Computed values

Si3O6N in Cmc21 (start: r²SCAN) was studied in GW (G₀W₀@r²SCAN), where its calculated VBM–CBM gap equals 9.99 eV.
RaCu2ThSe4 in C2/m was studied in DD-r²SCANH with spin-orbit coupling, where its calculated VBM–CBM gap equals 1.88 eV.
Within r²SCAN, Tl2CuF4 in P21/c is found to have a calculated VBM–CBM gap of 1.58 eV.
MgNi6Si6 in P6/mmm was studied in r²SCAN, where its calculated VBM–CBM gap equals 0.00 eV.
TlPaSe3 in Pnma was studied in HSE06, where its calculated VBM–CBM gap equals 1.73 eV.
Within HSE06, monoclinic Na2PbCdO4 in C2/m is found to have a calculated VBM–CBM gap of 2.03 eV.
Within GW (G₀W₀@r²SCAN), NaNO3 in P-1 (start: r²SCAN) is found to have a calculated VBM–CBM gap of 7.93 eV.
Ga4B9N9S4 in R-3m (start: r²SCAN) was studied in GW (G₀W₀@r²SCAN), where its calculated VBM–CBM gap equals 2.95 eV.
tetragonal Li2AuF5 in I4/mcm was studied in HSE06, where its calculated VBM–CBM gap equals 4.00 eV.
Within GW (G₀W₀@r²SCAN), monoclinic Na3AlH6 in P21/c is found to have a calculated VBM–CBM gap of 5.75 eV.
Ni2ZnAl in P4/mmm was studied in r²SCAN, where its calculated VBM–CBM gap equals 0.00 eV.
monoclinic TlOs(SO4)2 in C2/m was studied in r²SCAN, where its calculated VBM–CBM gap equals 0.84 eV.
MgGa2S4 in I-4 was studied in an optimally tuned hybrid with spin-orbit coupling, where its calculated VBM–CBM gap equals 4.67 eV.
triclinic Pb(BF4)(PF6) in P1 was studied in HSE06, where its calculated VBM–CBM gap equals 8.06 eV.
Within HSE06, tetragonal K2RuTaO6 in P4/mmm is found to have a calculated VBM–CBM gap of 1.36 eV.
Within r²SCAN, cubic Zr3PbH in Pm-3m is found to have a calculated VBM–CBM gap of 0.00 eV.